DFT results

1. gaseous Pt(hfac), name: (hexafluoroacetylacetonato)platinum: ωB97M-V//ωB97X-D3(BJ) (remark: not checked against measurements; a ground state's spin is unsure) electron affinity (adiabatic) 1.94 eV
2. aqueous [TiCl2(OH)(H2O)3], octahedral, doublet: ωB97M-V/SMD//B3LYP-D4 with no outer waters HOMO level -8.154 eV, energy of the lowest unoccupied molecular orbital (which may be diffuse) 0.504 eV, continuum solvation free energy ΔG_solv -139.2 kJ mol⁻¹, dipole moment 8.20 D
3. C-type Y2O3, silicon-on-yttrium substitution complexed with a hafnium-on-yttrium substitution (SiY–HfY), charge -1, C1 symmetry, local vibrational mode: the 2nd highest of 2 found about its light atoms, mainly a stretch of O-Si: DFT (r2SCAN) (remark: its lab check passed, but had no case like this) harmonic vibrational frequency shift on substituting ³⁰Si for the defect's ²⁸Si -5.7 cm-1, Δω_harm (¹⁶O → ¹⁸O at an O site 1.72 Å from the defect Si) -23.9 cm-1
4. gas-phase proton-transfer reaction SiCl(CH3)(NH2)2 + NH3 → SiCl(NH2)3 + CH4: ωB97X-D3(BJ) distance between the newly bonded Si and N atoms in the first product 1.71 Å, BO_Mayer(Si–N) of the new bond in product 1 1.23, charge on Si in the first product from Hirshfeld population analysis 0.44 e, newly formed H–C bond distance in product 2 1.10 Å, H–C Mayer bond order in the second product (new bond) 1.00
5. interstitial H in amorphous In2O3 (in cells of 150 atoms), structure 6, 150 atoms per cell, E_F = E_C, μ = ½E(H2): HSE06 (relaxed in HSE06) (remark: a learned potential made the glass; not checked against measurements) ΔE_f of the most stable configuration among the sites, q = +1 -1.77 eV, formation energy at the energetically preferred site for net charge -1, taking only the hydride form for the -1 state 0.90 eV, energy of formation at the most favourable site as a hydroxyl group with two neighbouring trapped electrons (charge -1) 0.03 eV
6. SiO2-covered Si3N4, Si atom (bonded to 3 O at 1.62 to 1.68 Å and 1 Si at 2.48 Å; 1.3 Å from the defect's centre; 3.9 Å into the amorphous SiO2 from the interface) at an O vacancy (charge 0; 5.1 Å into the amorphous SiO2 from the interface) in a stack: HSE06 ΔSCF (remark: atoms' shifts narrowly missed their lab check; one small model of the interface; the frozen core made Si's shifts 12% too large in test molecules) Si 2p core-level shift (CLS) referenced to the same atom in the defect-free cell -0.59 eV
7. amorphous Ta2O5 bearing 4.7 OH groups per square nanometer, O atom (bonded to Mo, and to Ta of the surface) of intact adsorbed MoO2Cl2, 0.79 nm⁻² coverage: HSE06 ΔSCF on r2SCAN+rVV10 geometries (remark: its lab check passed, but had no case like this; one small patch, and a learned potential made the glass; the surface is metastable, as it has a lower form) binding energy E_b of the oxygen 1s level with respect to the vacuum level of the surface without adsorbates (calibrated to one measured line) 535.72 eV, O 1s BE shift from the substrate signal 0.40 eV
8. HCl* + O* → OH* + Cl* on Ni2Al3 (10-11), Al-terminated surface: harmonic transition-state theory on RPBE//rev-vdW-DF2 base-10 logarithm of the per-site forward rate constant in s⁻¹ at 200 °C and unit coverages 10.9, base-10 logarithm of the per-site forward rate constant in s⁻¹ at 300 °C and unit coverages 11.0, base-10 logarithm of the per-site forward rate constant in s⁻¹ at 400 °C and unit coverages 11.1, log10 of the backward rate constant in site⁻¹ s⁻¹ at 300 °C and unit coverages -0.4
9. second intermediate in the aqueous cleavage of the Si-Si bond of SiH(SiH3)(OH)-SiH3 (a cluster model of silicon) by water (helped by NH3), 3 further explicit waters, etchant at 1 mol/L, associative path; at this point: with the bond broken and a new group on the center: ωB97M-V/SMD//B3LYP-D4 IAO-derived charge of the silicon center 1.19 e, IAO partial charge of the leaving silicon atom -0.25 e
10. free-standing hexagonal BN monolayer with one B atom replaced by Hf: r2SCAN+rVV10 (remark: depends on the cell's size; not checked against measurements) formation energy when neutral, from hcp Hf and α-B 3.98 eV
11. hydroxylated β-Ga2O3(010), with 5.8 terminal OH and 5.8 bridging OH per nm², C atom (in CH4GaO; bonded to 3 H and Ga) of the adsorbed product of the step O-GaMe2* + H2O → O-GaMe(OH)* + CH4 (earlier: GaMe3 binds at O-H and loses Me as CH4), coverage 0.73 per nm²: r2SCAN+rVV10 (remark: the product may have lower forms) length of the C–H bond 1.09 Å, length of the C–Ga bond 1.93 Å, z − z(top heavy atom of the adsorbate-free surface) 1.6 Å
12. zinc-blende CdTe [F-43m], interstitial Mo: DD-RSH-CAM (remark: a lower state may be missing; spin-orbit coupling matters here, and is left out; less sure for a partly filled d or f shell; this method missed its lab check) E(2+/+) - E_VBM 0.73 eV, E_CBM - E(2+/+) 1.23 eV
13. bare tetragonal SrTiO3(001), SrO-ended, ordered monolayer of the phosphonic acid C8H19O3P (R-PO(OH)2 → RPO3H* + H*, R = octyl, H* on a surface anion), molecular coverage 2.2 nm⁻², 2 per periodic cell: BEEF-vdW on rev-vdW-DF2 geometries (remark: not checked against measurements; protons moved, so the layer isn't quite the equation's product; includes a rearrangement of the surface) average reaction energy per adsorbate (uncoated surface and gas as reference, negative = favourable) -3.58 eV
14. Ge at the coincidence boundary between Mo (110) and TiN (001), one impurity atom per 0.84 nm², near-coincidence match of 12:10 surface cells, in-plane rotation 26.2°, misfit accommodated by straining TiN -1.9% and -4.1%: DFT (r2SCAN) (remark: not checked against measurements; an idealized interface, with no sites tried inside the TiN) segregation energy at the preferred site with respect to the substitutional position in bulk Mo (negative = exothermic) -1.12 eV
15. V_O–N complex near the m-HfO2(001)/a-SiO2 interface, 2.5 Å from interface 1, on the monoclinic HfO2 side: DFT (r2SCAN) (remark: one site in one model; not checked against measurements) passivation reaction energy (negative if exothermic) exchanging atoms with N2 molecules (Fermi level at mid-gap of monoclinic HfO2) -1.45 eV, passivation reaction energy (negative if exothermic) from NH3, releasing 3/2 H2 (Fermi level at mid-gap of monoclinic HfO2) -0.46 eV
16. MgO, hydrogen interstitial complexed with an aluminum-on-magnesium substitution (H_i–Al_Mg), charge 0, Cs symmetry, local vibrational mode: the 2nd highest of 4: RPBE at r2SCAN's lattice harmonic vibrational frequency (78-site supercell, single k-point) 1721 cm-1